Simulation summary

- hexagonal FeLiN (P6_3mc), -0.75% uniaxial strain along [0001]: DFT (PBEsol) cell length a 2.936 Å, lattice parameter c 8.353 Å, theoretical density 4.090 g/cm³, average nearest-neighbor distance ⟨dNN⟩ 1.915 Å, smallest first-neighbour distance of iron 1.760 Å, maximum first-shell bond length around iron 1.760 Å
- monoclinic Nb5Ti2 (C2/m), +1% biaxial strain in the (001) plane: DFT (PBE) cell length a 19.19 Å, b-axis lattice constant 4.679 Å, lattice parameter c 2.825 Å, theoretical density 7.375 g/cm³, average nearest-neighbor distance ⟨dNN⟩ 2.820 Å, smallest first-neighbour distance of niobium 2.809 Å